Calculated properties

According to RPBE//rev-vdW-DF2, *HCOOH → *HCOO + *H on Mo(321) predosed with fluorine to 10.8 atoms nm⁻² (cell cross-section 1.11 nm^2) (remark: any barrier to entering the layer is left out) has a transition-state energy relative to the gas-phase reactant of 1.09 eV.